DFT results

dried amorphous SiO2, with strained, exposed Si and 1.4 free OH per nm², reaction O-H* + InMe3 → O-InMe2* + CH4 (first ligand exchange), in-plane supercell area of 1.45 nm² / transition-state theory on HSE06-D3(BJ)//r2SCAN+rVV10 (remark: r2SCAN+rVV10 missed its lab check on barriers; one patch of a glass that a learned potential made) / log10 of the gas-surface reaction rate per available site (s⁻¹) at a reactant partial pressure of 1 Torr and 300 °C: 3.9 / log10 of the gas-surface reaction rate per available site (s⁻¹) at a reactant partial pressure of 1 Torr and 400 °C: 3.4
CuAu-type InGaAs2, missing In atom neighboring In-site Si, net charge -2 e, In/Ga ordering on alternate (001) planes, unlike the near-random real alloy / DFT-r2SCAN / net Bader charge of one arsenic atom located 4.0 Å from the centre of the defect: -0.54 e / net Bader charge of one arsenic atom located 4.3 Å from the centre of the defect: -0.76 e / In Bader charge averaged over 2 atoms located 4.5 Å from the center of the defect: 0.68 e / Ga Bader charge averaged over 4 atoms located 5.4 Å from the center of the defect: 0.64 e / net Bader charge of one indium atom located 6.0 Å from the centre of the defect: 0.68 e